tetragonal Sn2Y2La2O in I4/mmm / r2SCAN meta-GGA / magnetisation 0.11 T / spin polarisation at Fermi level 38 %
La3SnO3 in C2/m / r2SCAN meta-GGA / magnetisation 0.028 T / spin polarisation at Fermi level -44 %